Simulation summary

Within DFT-r2SCAN, rhombohedral Ti3Nb3Si2 [R32] is found to have a bandwidth of hyperbolic dispersion of 0.00 eV and a mean imaginary dielectric constant ε₂ due to interband transitions at wavelengths of 800 to 2500 nm of 47. Within DFT-r2SCAN, Sc4NiRh3 [P4/mmm] is found to have a bandwidth of hyperbolic dispersion of 0.00 eV and a mean imaginary dielectric constant ε₂ due to interband transitions at wavelengths of 800 to 2500 nm of 35. Within DFT-r2SCAN, monoclinic LaScW2C3 [Cm] is found to have a bandwidth of hyperbolic dispersion of 0.00 eV and a mean imaginary dielectric constant ε₂ due to interband transitions at wavelengths of 800 to 2500 nm of 36. tetragonal MgHfPd4Zn2 [P4/mmm] was studied in DFT-r2SCAN, where its bandwidth of hyperbolic dispersion equals 0.00 eV and its mean imaginary dielectric constant ε₂ due to interband transitions at wavelengths of 800 to 2500 nm equals 23. tetragonal ScZr3Pd12 [P4/mmm] was studied in DFT-r2SCAN, where its bandwidth of hyperbolic dispersion equals 0.00 eV and its mean imaginary dielectric constant ε₂ due to interband transitions at wavelengths of 800 to 2500 nm equals 6.7. Y4ScTe5 [I4/mmm] was studied in r²SCAN+rVV10, where its bandwidth of hyperbolic dispersion equals 0.26 eV and its mean imaginary dielectric constant ε₂ due to interband transitions at wavelengths of 800 to 2500 nm equals 21. Sc2In [P63/mmc] was studied in DFT-r2SCAN, where its bandwidth of hyperbolic dispersion equals 0.00 eV and its mean imaginary dielectric constant ε₂ due to interband transitions at wavelengths of 800 to 2500 nm equals 25. Ag2AuGa8 [C2/m] was studied in DFT-r2SCAN, where its bandwidth of hyperbolic dispersion equals 0.00 eV and its mean imaginary dielectric constant ε₂ due to interband transitions at wavelengths of 800 to 2500 nm equals 77. Within r²SCAN+rVV10, FrIrCl6 [R-3m] is found to have a bandwidth of hyperbolic dispersion of 0.08 eV and a mean imaginary dielectric constant ε₂ due to interband transitions at wavelengths of 800 to 2500 nm of 2.7. tetragonal ScRuSb2 [P4/nmm] was studied in DFT-r2SCAN, where its bandwidth of hyperbolic dispersion equals 0.00 eV and its mean imaginary dielectric constant ε₂ due to interband transitions at wavelengths of 800 to 2500 nm equals 40. hexagonal Pd6Sn2S [P-62m] was studied in DFT-r2SCAN, where its bandwidth of hyperbolic dispersion equals 0.00 eV and its mean imaginary dielectric constant ε₂ due to interband transitions at wavelengths of 800 to 2500 nm equals 47. Within DFT-r2SCAN, tetragonal Sr2Pd3AuAl4 [P-4m2] is found to have a bandwidth of hyperbolic dispersion of 0.00 eV and a mean imaginary dielectric constant ε₂ due to interband transitions at wavelengths of 800 to 2500 nm of 43.